Simulation summary

Within r2SCAN, ScRu₂Al in P4/mmm is found to have a wavelength of the reflectance dip of 530 nm and a dip reflectance of 27 %.
Gd₂TcGa₆ in Fm-3m was studied in r2SCAN, where its wavelength of the reflectance dip equals 450 nm and its dip reflectance equals 43 %.
Within r2SCAN, Zr2SeS2 in C2/c is found to have a wavelength of the reflectance dip of 480 nm and a dip reflectance of 22 %.
Within r2SCAN, SrRuZn₃ in Pm-3m is found to have a wavelength of the reflectance dip of 630 nm and a dip reflectance of 20 %.
Within r2SCAN+rVV10, La₅YP₆ in C2/m is found to have a wavelength of the reflectance dip of 480 nm and a dip reflectance of 30 %.
Within r2SCAN, ErCd₂ in P6/mmm is found to have a wavelength of the reflectance dip of 490 nm and a dip reflectance of 41 %.
Ba2Au3Sn in Pmm2 was studied in r2SCAN, where its wavelength of the reflectance dip equals 550 nm and its dip reflectance equals 39 %.
Within r2SCAN, Mg₂Zn₃Al₂ in C2/m is found to have a wavelength of the reflectance dip of 660 nm and a dip reflectance of 78 %.
Zr₃Sn in Pm-3m was studied in r2SCAN, where its wavelength of the reflectance dip equals 590 nm and its dip reflectance equals 47 %.
Within r2SCAN+rVV10, ScIn₂Se₄ in R-3m is found to have a wavelength of the reflectance dip of 600 nm and a dip reflectance of 16 %.
Within r2SCAN+rVV10, SrLa₄Bi₅ in Immm is found to have a wavelength of the reflectance dip of 560 nm and a dip reflectance of 31 %.
La2ZnO2 in I4/mmm was studied in r2SCAN, where its wavelength of the reflectance dip equals 600 nm and its dip reflectance equals 20 %.